Computed values

We ran RPBE-D3//r2SCAN+rVV10 on H2 adsorbed on fluorinated rutile SnO2(110), with 4.7 terminal F and 4.7 bridging F per nm² (coverage 0.78 per nm², intact) (remark: not checked against measurements; depends on the slab's thickness) and found that its adsorption energy (negative if bound) is -0.08 eV.
When a single Cr adatom at a B step (with a triangular microfacet) of Ir(111) is calculated with RPBE, the energy at the step's foot relative to the terrace is -0.610 eV.
When the reaction O-In(NMe2)2* + H2O → O-In(NMe2)(OH)* + HNMe2 (co-reactant's ligand exchange; following O-H* + In(NMe2)3 → O-In(NMe2)2* + HNMe2; the grafted In is bonded to one O and one OH of the surface) on α-cristobalite SiO2(101) surface with 4.9 single silanol groups/nm² (1.63 nm² cell) is calculated with r2SCAN+rVV10 (remark: the starting surface has a lower form), the highest occupied level of the slab (after the step, with any gaseous product gone, relative to vacuum) is -6.23 eV, the lowest unoccupied level of the slab (after the step, with any gaseous product gone, relative to vacuum) is -2.24 eV and the change in the cell's outward dipole (after the step, with any gaseous product gone, from the surface before the step) is -0.19 e Å.
We ran DFT (r2SCAN) on a complex of lithium incorporated on the beryllium sublattice and fluorine incorporated on the oxygen sublattice (LiBe–FO) in wurtzite BeO (in its lowest form at each charge) (remark: not checked against measurements) and found that its relaxation volume (charge 0) is 5.0 Å³, its slope of the formation energy with tensile biaxial strain in the (001) plane (charge 0) is -123 meV/%, its slope of the formation energy with tensile strain under uniaxial stress along [100] (charge 0, minimum over orientations) is -52 meV/% and its slope of the formation energy with tensile strain under uniaxial stress along [100] (charge 0, maximum over orientations) is -43 meV/%.
We ran DD-PBE0 on HSE06 geometries on a complex of indium incorporated on the gallium sublattice and iron incorporated on the gallium sublattice (InGa–FeGa) in alpha-GaN (charge 0, spin 5/2, about Cs symmetry, nucleus: Ga with 4 N at 1.94 to 1.96 Å, 3.19 Å from the atom with the most spin, mean of 2 alike) (remark: the sign means little, as η is near 1) and found that its quadrupole coupling eQVzz/h of ⁶⁹Ga is -2.04 MHz.
When a Ga atom (bonded to 4 O; 3.50 Å from the defect) (the lower in shift of 2 such) at an O vacancy holding two H (charge +2; as one H on metal and a hydroxyl; the missing O was bonded to 2 In and 1 Ga; nearest metals Ga at 1.9 Å, In at 2.7 Å, Ga at 3.0 Å, Ga at 3.2 Å and In at 3.4 Å) in amorphous indium-gallium oxide (1:2 In:Ga) is calculated with DFT (r2SCAN) (remark: not checked against measurements; a learned potential made the glass; without the cell's charged background, about 0.2 eV higher per unit of positive charge; with the core hole its sign may differ), the initial-state Ga 1s binding-energy shift (relative to its element's mean in the defect-free film) is -0.25 eV and the initial-state Ga 1s binding-energy shift (relative to the same atom without the defect) is 0.20 eV.
When a top La atom (originally bonded to 8 Cl) carrying 3 Me2amd (the surface has 3 Cl fewer; Me2amd = N,N'-dimethylacetamidinate) on LaCl3(10-10) (1.96 nm² cell) is calculated with r2SCAN+rVV10 (remark: a state may be metastable), the Bader charge of the La atom is 2.14 e, the total Bader charge of the ligands is -1.86 e, the outward displacement of the La atom is 0.82 Å, the length of the La atom's shortest bond to the surface is 3.00 Å and the number of the La atom's remaining bonds to the surface is 4.
We ran PBEsol on r2SCAN geometries on gold incorporated on the tungsten sublattice (AuW) in WC in P-6m2, #187 (rich limits set by the pure elements or spontaneous vacancies, ignoring other compounds) (remark: not checked against measurements) and found that its solution energy (W-rich, Au from bulk Au) is 5.42 eV and its solution energy (C-rich, Au from bulk Au) is 4.93 eV.
We ran rev-vdW-DF2 on an isolated Bi adatom on the bare AlN(10-10) surface (remark: the same calculation in r2SCAN+rVV10 missed its lab check on metal adatoms) and found that its adsorption energy from the free atom (negative if bound) is -2.189 eV.
We ran DD-r2SCAN on a complex of an oxygen self-interstitial and tantalum incorporated on the hafnium sublattice (O_i–Ta_Hf) in ZrHfO4 in Pc, #7 (an ordered alloy, in its lowest form at each charge) (remark: not checked against measurements) and found that its transition level above valence band (+1/-1) is 2.43 eV, its pressure coefficient of the transition level's height above the valence band (+1/-1) is -2 meV/GPa and its pressure coefficient of the transition level's depth below the conduction band (+1/-1) is 15 meV/GPa.
We ran ωB97M-V//ωB97X-D3(BJ) on gaseous TiCl3(dmae) (name: trichloro(2-dimethylaminoethoxo)titanium) (remark: not checked against measurements; far from the other functionals) and found that its anion vertical detachment energy is 2.83 eV.
We ran ωB97X-D3(BJ) on the abstraction W(CH3)6(g) + Cl(g) → W(CH2)(CH3)5(g) + HCl(g) (remark: a species has a lower, rearranged form) and found that its reaction entropy at 298 K and 1 bar is 46.4 J/(mol K) and its zero-point contribution to the reaction enthalpy is -19.9 kJ/mol.
We ran RPBE//r2SCAN+rVV10 on the reaction O-TaCl4* + H2O → O-TaCl3(OH)* + HCl (co-reactant's ligand exchange; following O-H* + TaCl5 → O-TaCl4* + HCl; the grafted Ta is bonded to one O and one OH of the surface) on OH-covered a-InGaZnO4 with 6.9 OH nm⁻² (1.16 nm² cell) (remark: r2SCAN+rVV10 missed its lab check on barriers; a higher saddle may lie on the way; one patch of a glass that a learned potential made) and found that its transition-state energy (relative to the separated reactants) is 0.54 eV and its reverse barrier (largest rise from a minimum to a saddle) is 0.55 eV.
We ran rev-vdW-DF2 on AlF(CH3CH(CH2)CH3)3 adsorbed on the Al-terminated (110) surface of D0₂₃ ZrAl3 and found that its net Bader charge on the adsorbate is -1.03 e, its work function change on adsorption (one adsorbate per 2.45 nm²) is 0.10 eV and its highest harmonic wavenumber of the adsorbate is 3004 cm-1.
When a freestanding (101)-oriented HfO2 thin film 8 cation layers thick, cut from the ferroelectric orthorhombic Pca2_1 phase (polar axis c, with 1 × (O replaced by 2 Cl) on each face per 36 Å² cell) is calculated with LDA on r2SCAN+rVV10 geometries (remark: not checked against measurements; it may have no barrier to the lower form; only metastable), the vacuum level at the polarization's positive face minus that at its negative face is -1.85 eV.
When a Si atom (bonded to 2 O at 1.62 to 1.67 Å and 1 N at 1.75 Å; 1.4 Å from the defect's centre; 3.4 Å into the amorphous Si4O5N2 from the interface) at an O vacancy (charge 0; 4.7 Å into the amorphous Si4O5N2 from the interface) in a stack of Si4O5N2 film on the Si(001) substrate is calculated with hybrid DFT (HSE06) (remark: one small model of the interface), the intrinsic-atomic-orbital (IAO) charge of Si (ground state) is 1.27 e.
We ran r2SCAN+rVV10 on the etch step *Al + *OH + HCl(g) → *Al-Cl + H2O(g) (HCl turning OH into H2O; once the site has reacted with 1 HCl) on amorphous Al2O3 (bare surface) (at a site with one Al that starts bonded to O at 1.78, O at 1.79, O at 1.86, O at 1.89 and O at 1.90 Å, 1.11 nm² cell) (remark: one patch of a glass that a learned potential made; charges from the smooth valence density) and found that its Bader charge of the reacting O atom at the transition state is -1.43 e, its Bader charge of the reacting Cl atom at the transition state is -0.64 e and its Bader charge of the reacting H atom at the transition state is 0.54 e.
When the reaction Hf(MeCp)2N* + H* → Hf(MeCp)N* + MeCpH* on Hf/N-terminated HfN(100) (MeCpH: 1-methylcyclopentadiene) is calculated with optB88-vdW//rev-vdW-DF2 (remark: the same calculation in rev-vdW-DF2 missed its lab check; an adsorbate's ring lies on the surface, and has nearly left its metal; the saddle is only one stage's, and another may be higher; the barrier may be far too high, as the path may not begin at the reactant's lowest pose; DFT didn't follow the whole path), the activation barrier from the separately adsorbed reactants is 1.82 eV.
We ran RPBE//r2SCAN+rVV10 on the reaction O-H* + TaCl5 → O-TaCl4* + HCl (first ligand exchange) on hydroxylated monoclinic ZrO2(001), with 7.5 bridging OH per nm² (1.07 nm² cell) (remark: not checked against measurements) and found that its adsorption energy before reaction (negative if bound) is -0.01 eV, its reaction energy (from the separated reactants to the separated products) is 0.30 eV, its reaction energy (from the separated reactants to the separated products, at the best site found) is -0.43 eV, its reaction energy (from the separated reactants to the adsorbed products, before desorption) is 0.42 eV and its desorption energy of the gaseous product is -0.12 eV.
We ran rev-vdW-DF2 on the TiSi(210) slab with one W atom substituted at the Si site 5.0 Å below its Si/Ti-terminated surface (axes b < c < a) and found that its height of W above the clean surface's top atoms is -4.74 Å, its displacement of W from the lattice site is 0.37 Å, its distance from W to the nearest Ti is 2.54 Å, its distance from W to the nearest Si is 2.54 Å, its Bader charge of W is -0.94 e and its largest displacement of a host atom is 0.33 Å.
When the ligand transfer F* + SiCl3(CH3) → Cl* + SiFCl2(CH3), which hands Cl to a top La atom (originally bonded to 9 F) on LaF3(0001) (1.33 nm² cell) is calculated with r2SCAN+rVV10 (remark: other bonds change too), the zero-point correction to the activation barrier (from the adsorbed state) is -0.01 eV, the zero-point correction to the transition-state energy (relative to the separated reactants) is 0.03 eV, the zero-point correction to the adsorption energy before reaction is 0.04 eV and the zero-point correction to the reaction energy (from the separated reactants to the separated products) is 0.01 eV.
When the reaction PH2* → PH* + H* (decomposition of an adsorbed fragment; the group's H moves to a surface Si atom that is two bonds from its site) at the two atoms of one dimer (Si-PH2 and Si-H) on otherwise clean Si(001)-2×1 with one C atom substituted at the nearest equivalent top-layer site that is not bonded to the site (2.36 nm² cell) is calculated with rev-vdW-DF2//r2SCAN+rVV10 (remark: not checked against measurements; a bare dimer is flat rather than buckled in some state), the reaction energy (to the product, at the best site found) is -0.44 eV.
We ran HSE06 ΔSCF on r2SCAN geometries on a Zn atom (with a share of the trapped electrons; neighbours O at 2.07, 2.12 and 2.15 Å; nearest metal Ga at 2.34 Å; 3.4 Å from the defect) at interstitial H (charge -1; as a hydroxyl; nearest metals Ga at 2.3 Å, Zn at 2.5 Å, Ga at 2.5 Å, Ga at 2.8 Å and Zn at 3.0 Å) in amorphous 1:1:2 indium-gallium-zinc oxide (remark: not checked against measurements; a learned potential made the glass; metals trap two of the electrons, and in HSE06 such forms are almost never as stable as charge +1; includes a lasting rearrangement of the glass; without the cell's charged background, about 0.2 eV higher per unit of positive charge) and found that its core-level Zn 2p binding-energy shift (relative to its element's mean in the defect-free film) is 0.35 eV.
We ran r2SCAN+rVV10 on an O atom (in C6H5CoO; bonded to C) of the adsorbed product of the step CoCp(CO)2 → Co(C5H5)(CO)* + CO* on pristine palladium (111) substrate (coverage 0.95 per nm²) (remark: may be in another magnetic state; the product may have lower forms) and found that its bond length O-C is 1.18 Å and its height above the adsorbate-free surface's top heavy atom is 2.6 Å.